According to r2SCAN, NaGdTiO4 [P4/nmm, No. 129] has an average spin moment per Gd atom including induced moments of 7 Bohr magnetons.
According to r²SCAN+U, CsBa2Mn2F11 [I4/mmm, No. 139] has an average spin moment per Mn atom including induced moments of 4 Bohr magnetons.
At the r2SCAN level, Li6IrO6 [R-3, No. 148] shows an average spin moment per Ir atom including induced moments of 3 Bohr magnetons.
At the r2SCAN level, RbKMnSe2S [C2/m, No. 12] (remark: With all its spins parallel, the crystal lies 31 meV per spin above this order in r2SCAN+rVV10, which is far less than in the model. So its spins don't follow the model, and none of these values can be relied on) shows an average spin moment per Mn atom including induced moments of 2.63 Bohr magnetons.
At the r2SCAN level, FeGa4Al [I4/mcm, No. 140] shows an average spin moment per Fe atom including induced moments of 1.67 Bohr magnetons.
According to r²SCAN+U+rVV10, CuBr2·4H2O [P21/c] has an average spin moment per Cu atom including induced moments of 1 Bohr magnetons.
At the r2SCAN level, YCoP [I41md] shows an average spin moment per Co atom including induced moments of 0.63 Bohr magnetons.
According to r²SCAN+U+rVV10, TiCl3 [P-1] has an average spin moment per Ti atom including induced moments of 1 Bohr magnetons.
According to r²SCAN+U, InCrO3 [R-3] has an average spin moment per Cr atom including induced moments of 3 Bohr magnetons.
At the r2SCAN level, SrFe2Ga9 [P6/mmm, No. 191] shows an average spin moment per Fe atom including induced moments of 0.88 Bohr magnetons.
According to r2SCAN, AgCu3Ni4O12 [Im-3] has an average spin moment per Ni atom including induced moments of 0.53 Bohr magnetons.
At the r2SCAN level, CoAlW2O8 [P-1, No. 2] shows an average spin moment per Co atom including induced moments of 2.75 Bohr magnetons.
At the r2SCAN level, Co2RhSi2 [P4/mbm, No. 127] shows an average spin moment per Co atom including induced moments of 0.63 Bohr magnetons.
At the r2SCAN level, Sc6CBi2 [Fm-3m, No. 225] shows an average spin moment per Sc atom including induced moments of 0.73 Bohr magnetons.
At the r2SCAN level, PaTiO4 [P2/c, No. 13] shows an average spin moment per Ti atom including induced moments of 1 Bohr magnetons.
At the r2SCAN level, V3Mn2Ru [P4/mmm, No. 123] (remark: may be wrong, to judge by measurements) shows an average spin moment per Mn atom including induced moments of 2.57 Bohr magnetons.